First-principles data

DD-RSH-CAM run on cuprite (Cu₂O), Cl at an interstitial site (remark: this charge state isn't settled) finished: distance from the Cl atom to its nearest neighbour, Cu (charge 0) = 2.25 Å, distance from the Cl atom to its nearest neighbour, Cu (charge -1) = 2.37 Å